Simulation summary

Dy₄PdGa₁₂ [Im3̄m, no. 229] | r2SCAN | NN Pd–Ga separation 2.54 angstrom | minimum Ga–Ga interatomic distance 2.75 angstrom | NN Dy–Ga separation 3.02 angstrom
RhAsS [P2₁3, no. 198] | r2SCAN | C11 338 GPa | C12 63.9 GPa | C44 84.0 GPa
HfMoFe [Imma, no. 74] | r2SCAN | minimum Fe–Fe interatomic distance 2.56 angstrom | minimum Mo–Mo interatomic distance 2.58 angstrom | NN Hf–Mo separation 3.01 angstrom
DyHg₃ [P6₃/mmc, no. 194] | r2SCAN | average Dy Bader charge 1.64 e | average Hg Bader charge -0.55 e
Ca₃Ni₄B₄N₃ [I4/mmm, no. 139] | r2SCAN | heat of formation -0.88 eV atom⁻¹
CaRhIrSi₂ [I4̄m2, no. 119] | r2SCAN | CIE 1976 lightness 75 | CIELAB a* -2 | colour coordinate b* 10 | CIELAB chroma C* 11
Ca₃Ni₂Si₇ [Cmmm, no. 65] | r2SCAN | ε_2^inter(0.5 eV) 71 | ε_2^inter(0.75 eV) 35 | ε_2^inter(1 eV) 22 | ε_2^inter(1.25 eV) 22 | ε_2^inter(1.5 eV) 23 | ε_2^inter(2 eV) 16
RbTlRuBr₆ [P312, no. 149] | r2SCAN+rVV10 | Ru 4d-band center vs. VBM (occupied states) -1.70 eV | per-atom electron population of the occupied Br(4p) states 5.3 | Br 4p-band center vs. VBM (occupied states) -2.85 eV